DFT results

silicon-I, (Bi_Si–Te_Si) defect complex, charge-state-specific ground-state geometry by HSE06 hybrid DFT => defect relaxation volume in charge state +1 at EF = E_VBM 26.3 Å^3, relaxation volume of the defect with charge +1, electron chemical potential at the CBM 23.4 Å^3, rate of change of the formation energy with equibiaxial tensile strain in (001), charge +1, Fermi level at the top of the valence band -202 meV/%, lowest slope of formation energy vs. tensile strain among defect orientations, uniaxial stress along [110], charge +1, Fermi level at the valence band maximum -113 meV/%, upper limit over orientations of the formation energy vs. tensile strain slope, uniaxial stress along [110], charge +1, Fermi energy at the valence band edge -75 meV/%
the reaction Rh(acac)* + O* → Rh(CH3C(O)CHC(CH2)O)* + OH* on Rh(100), acac: acetylacetonate by r2SCAN+rVV10//rev-vdW-DF2 (remark: this method puts whole depositions too far uphill) => energy change of the surface reaction, each species adsorbed on its own -0.43 eV
HCOOH* dissociating to HCO* + OH* on Mo(110) carrying 2.3 preadsorbed (EtCp) per square nanometre, A = 1.75 nm² by harmonic transition-state theory on r2SCAN+rVV10//rev-vdW-DF2 (remark: the same calculation in rev-vdW-DF2 missed its lab check on clean surfaces' barriers; any barrier to entering the layer is left out) => common logarithm of the reaction probability per surface collision from the gas phase at 300 °C, layer blocking not included 0.0
reaction CoCp(CO)2(g) + 1/2 CH3OH(g) → Co(s) + CpH(g) + 1/2 HCHO(g) + 2 CO(g) by RPBE//rev-vdW-DF2 (remark: this method missed its lab check, putting depositions too far uphill) => electronic reaction energy ΔEr 2.02 eV, reaction free energy at 200 °C with each gas at 1 bar 0.44 eV, reaction free energy at 300 °C with each gas at 1 bar 0.15 eV, reaction free energy at 400 °C with each gas at 1 bar -0.14 eV
ZB gallium arsenide, (Be_Ga–Sn_Ga) defect complex, charge 0, Cs symmetry, atom: the defect's Be, with 4 As as neighbours by r2SCAN meta-GGA => largest eigenvalue of the on-site force-constant matrix (all other atoms held fixed) 7.15 eV/Å², middle eigenvalue of the on-site force-constant matrix with all other atoms held fixed 7.06 eV/Å², minimum principal value of the onsite force-constant tensor Φii (all other atoms clamped) 6.52 eV/Å²
monoclinic hafnia, Be_Hf, charge 0, atom: Be with 3 O at 1.54 to 1.62 Å and 1 Hf at 2.78 Å, part of the defect by PBEsol ΔSCF on r2SCAN geometries (remark: such values missed their lab check, which had only other elements; metastable, as the same atoms form a lower defect) => Be 1s BE shift referenced to the beryllium-on-hafnium defect with charge -2 0.84 eV
wurtzite AlN (P63mc), vanadium (V, which isn't a vacancy) on Al's site, net spin 1 μB at charge +1 and 2 μB at charge 0 by HSE06 hybrid DFT (remark: such values missed their lab check) => ΔE_rel at q = +1, initial geometry q = 0 0.82 eV, Huang–Rhys factor in charge state +1, starting from the geometry of charge state 0 9.0, effective phonon frequency ħΩ for charge state +1 in the +1/0 configuration coordinate diagram 85 meV, ΔE_rel at q = 0, initial geometry q = +1 0.83 eV, Huang–Rhys factor in charge state 0, starting from the geometry of charge state +1 9.5, effective phonon frequency ħΩ for charge state 0 in the +1/0 configuration coordinate diagram 81 meV
ceria (CeO2) (Fm-3m), Sc on Ce's site, net spin 2 μB at charge +1 and 1 μB at charge 0 by DD-r2SCAN (remark: the same atoms are lower as another defect; from an extrapolated curve; such values missed their lab check) => ΔE_rel at q = +1, initial geometry q = 0 0.95 eV, Huang–Rhys factor in charge state +1, starting from the geometry of charge state 0 28
amorphous oxide with a metal composition of In:Ga:Zn = 2:1:3, O atom (bonded to 1 In, 1 Ga and 1 Zn; 2.88 Å from the defect) at interstitial H (charge -1; as H on metal; nearest metals Ga at 1.6 Å, In at 1.9 Å, Zn at 2.7 Å, Zn at 3.0 Å and Ga at 3.2 Å) by r2SCAN meta-GGA (remark: such values missed their lab check; a learned potential made the glass; usually not the lowest form at this charge) => ¹⁷O quadrupolar coupling constant C_Q -4.16 MHz, η (EFG) 0.49
β-Si₃N₄(0001) termination carrying 6.0 NH₂ + 6.0 NH per nm², Ti atom (bonded to 4 O, and to N of the surface) of intact adsorbed Ti(OMe)4, surface concentration Γ = 0.67 nm⁻² by PBEsol ΔSCF on r2SCAN+rVV10 geometries (remark: its lab check passed, but had no case like this; its calibration, in a metal, may not carry over; less sure, as electrons probably drifted into a level that the hole pulls down; less sure for a transition metal in a compound) => Ti 2p3/2 binding energy (referenced to the vacuum level of the adsorbate-free surface, calibrated to one measured line) 460.96 eV
oxygen vacancy in amorphous indium–tungsten oxide (In:W atomic ratio 14:1), site-averaged by HSE06 hybrid DFT (remark: a learned potential made the glass; probably too shallow; leaves out levels buried in the valence band, so may be too shallow; some of its traps are shallow in r2SCAN, and may ionise in a larger cell) => occupied defect-state KS energy minus CBM energy, charge 0 -0.86 eV
amorphous oxide with a metal composition of In:Ga:Zn = 1:3:6, Ga atom (neighbours O at 1.85, 1.87 and 1.88 Å; H at 1.64 Å; nearest metal Zn at 3.07 Å; 1.64 Å from the defect) at an O vacancy holding one H (charge +1; as H on metal; the missing O was bonded to 1 Ga and 3 Zn; nearest metals Ga at 1.8 Å, Zn at 2.0 Å, Zn at 2.3 Å, Zn at 2.8 Å and Ga at 3.4 Å) by HSE06 on r2SCAN geometries (remark: such values missed their lab check; a learned potential made the glass) => ⁷¹Ga quadrupole coupling C_Q (eQV_zz/h) -12.6 MHz, η (EFG) 0.52
gas-phase dissociative electron attachment e⁻ + In(NH2)(NHtBu)2 → In(NH2)(NHtBu)⁻ + NHtBu by B2GP-PLYP-D3(BJ)//ωB97X-D3(BJ) (remark: not checked against measurements) => thermodynamic threshold (T = 0 K) 0.94 eV
V_Ga near the Al₂O₃/In₀.₅Ga₀.₅As(001) interface with As termination, IF 1, upper As-terminated (001) In₀.₅Ga₀.₅As face against Al₂O₃, depth 5.4 Å in In₀.₅Ga₀.₅As, NN: 4 As by r2SCAN meta-GGA (remark: one site in one model; one charge is only metastable; the defect moves or rebonds away from this site; not converged with the cell's size; the same calculation in HSE06 missed its lab check) => +1/0 trap level above the In₀.₅Ga₀.₅As valence band edge 0.57 eV
amorphous SiO₂ surface at a coverage of 4.1 OH per nm², O atom (in ClOP; bonded to P; accepting 2 H bonds from O) of the adsorbed product of the step O-H* + O-POCl2* → (O)2POCl* + HCl (earlier: POCl3 binds at O-H and loses Cl as HCl), surface concentration Γ = 0.69 nm⁻² by PBEsol ΔSCF on r2SCAN+rVV10 geometries (remark: its lab check passed, but had no case like this; one small patch, and a learned potential made the glass; the surface is metastable, as it has a lower form; the product may have lower forms) => O 1s binding energy (referenced to the vacuum level of the adsorbate-free surface, calibrated to one measured line) 537.77 eV, EB(O 1s) − EB(substrate O 1s) -0.39 eV
p(2×2)-O on Ru(0001) at a quarter monolayer in hcp hollows, band of the bend of CH bonded to two C and Pt (the 6th highest in wavenumber of 7 such; 2 modes per cell) at the reacting site after the step Pt(MeCp)Me3 → Pt(MeCp)Me2* + Me*, simulation cell of 1.0 nm² by r2SCAN+rVV10 (remark: such values missed their lab check in r2SCAN+rVV10; the product may have lower forms) => harmonic wavenumber of the lowest mode in the band 871 cm^-1, harmonic wavenumber of the highest mode in the band 892 cm^-1
the reaction CuI* → Cu* + I* on Al-terminated θ-CuAl2(001) precovered with 21.9 Cu per nm², 1.46 nm² cell by rev-vdW-DF2 (remark: this method missed its lab check on clean surfaces' barriers; the surface itself rearranges; the layer rearranges into a lower form than its reference; an adsorbed state may be short-lived; it may split as it lands; the layer has a lower arrangement that the search missed; the barrier may be far too high, as the path may not begin at the reactant's lowest pose; counts from the reactant's rearranged layer; the top may be too high, as its layer is in a higher form than the reactant's; the layer is metastable; the top lies below the separated reactants or products) => Ea from the adsorbed reactant 0.49 eV
rutile SnO2 (P42/mnm), Sb on Sn's site next to Zn on Sn's site, charge +1, spin 1, about C1 symmetry, nucleus: Sn with 6 O at 2.00 to 2.14 Å, 2.14 Å from the atom with the most spin by r2SCAN on HSE06 geometries => N↑ − N↓ in the atom's Voronoi cell -0.008 electrons
bare monoclinic ZrO2(-111), surface Zr atom (bonded to 6 O, and to Cl of the adsorbate; 1.3 Å below the adsorbate-free surface's top heavy atom; one of 4 alike) beside reacted GeCl4 (split into Cl3Ge (on O and Zr) and Cl (on Zr)), coverage 0.75 per nm² by r2SCAN+rVV10 (remark: other products may be lower) => shortest Zr–O bond length 2.05 Å, Zr-O bond length (max) 2.22 Å, bond length between surface Zr and adsorbate Cl 2.63 Å
phosphorus substituted for ruthenium at the coincidence-site-lattice (CSL) interface of RuAl(110) and Ti(0001), one solute atom per 1.26 nm², with Ti strained -2.2% and -4.2% to fit a 10:18 surface-cell match at 5.3° rotation by RPBE (remark: the same calculation in r2SCAN missed its lab check; an idealized interface, with no sites tried inside the Ti; the conductor would break within itself first) => Rice-Wang embrittlement energy per solute atom, signed negative for embrittlers and positive for cohesion enhancers, solute ending up on the RuAl fracture surface -1.44 eV
alpha-aluminum oxide, (Zn_Al–Hᵢ) defect complex, charge +1, spin 1/2, about C1 symmetry, nucleus: Al with 6 O at 1.82 to 1.98 Å, 1.89 Å from the atom with the most spin by HSE06 hybrid DFT (remark: the isotropic part lacks core polarization) => ²⁷Al principal hyperfine constant Aii (smallest in magnitude) -22.1 MHz, intermediate-magnitude principal component of A(²⁷Al) -24.8 MHz, largest-magnitude principal value of the ²⁷Al hyperfine tensor -25.3 MHz
NiCl2 adsorbed on Al/Ni-terminated NiAl(110) precovered with 3.2 CH3CH(CH2)CH3 per nm², 0.94 nm² cell by rev-vdW-DF2 (remark: it may split as it lands) => shortest adsorbate-to-substrate Ni–Al bond distance 2.31 Å, minimum Ni(ads)-Ni(surf) bond distance 2.58 Å, shortest adsorbate-to-substrate Cl–Ni bond distance 2.37 Å, Ni–Cl bond length in the adsorbate 2.15 Å
rutile titanium dioxide, (Al_Ti–Ga_Ti) defect complex, charge -1, spin 1/2, about C1 symmetry, nucleus: O with 1 Al at 1.96 Å, 1 Ga at 2.06 Å and 1 Ti at 2.19 Å, with the most spin by HSE06 hybrid DFT (remark: this charge is never the stable one) => net p-electron spin within the atom's projector augmented-wave sphere 0.711 electrons
zinc-blende Ge₀.₅Si₀.₅, S_Ge, ordered cell, neutral defect by r2SCAN + T-matrix and Boltzmann transport (remark: this method missed its lab check; rough, as its electronic state depends on the k-points; the real, disordered material conducts heat much less well; rough, as a distortion around the defect is nearly unstable; sensitive to a small gap between the defect's levels) => concentration of defects at which the phonon thermal conductivity at 300 K falls by 10% 3.1e+17 cm^-3, concentration of defects at which the phonon thermal conductivity at 300 K falls by 50% 8.5e+18 cm^-3